DFT results

According to r²SCAN, a Ga atom (bonded to 5 O; to 4 O without the defect; 3.59 Å from the defect) at an O vacancy with one H 3.7 Å away (charge -1; as H on metal; the missing O was bonded to 2 In and 1 Ga; the metals nearest to the vacant site are In at 2.0 Å, In at 2.0 Å, In at 3.4 Å, In at 3.4 Å and In at 3.5 Å) in non-crystalline In-Ga oxide of metal composition In:Ga = 3:1 (remark: such values missed their lab check; a learned potential made the glass; metals trap two of the electrons, and in HSE06 such forms are almost never as stable as charge +1) has a C_Q(⁷¹Ga) of -5.4 MHz and an asymmetry parameter of the nuclear quadrupole interaction of 0.60. According to rev-vdW-DF2//r2SCAN+rVV10, the reaction WCl5 → WCl4* + Cl* (dissociative adsorption) on bare α-Al2O3(0001) (1.37 nm² cell) (remark: not checked against measurements) has a ΔE from reactants at infinite separation to product of -3.11 eV and a ΔE_rxn relative to the separated reactants, best site found of -3.51 eV. At the r2SCAN ΔSCF on r2SCAN+rVV10 geometries level, an F atom (in C4HF6; bonded to C; F-C 1.30 Å; one of 2 alike) of reacted hexafluorobutadiene (turned into C4HF6 (with H from the slab, on Hf and O)) on hydroxylated monoclinic HfO2(001), with 7.6 bridging OH per nm² (coverage 0.95 per nm²) (remark: its lab check passed, but had no case like this; other products may be lower) shows a F 1s binding energy (referenced to the vacuum level of the adsorbate-free surface, calibrated to one measured line) of 694.15 eV. At the PBEsol on HSE06 geometries level, a H–Sc defect pair (H_i–Sc_Zr) in monoclinic zirconia (charge +1, spin 1/2, about C1 symmetry, nucleus: Zr with 7 O at 2.02 to 2.29 Å, 2.18 Å from the atom with the most spin) (remark: a lower, rearranged state exists; the isotropic part lacks core polarization) shows a b(⁹¹Zr) (axial hf coupling, A∥ = a + 2b) of 0.28 MHz.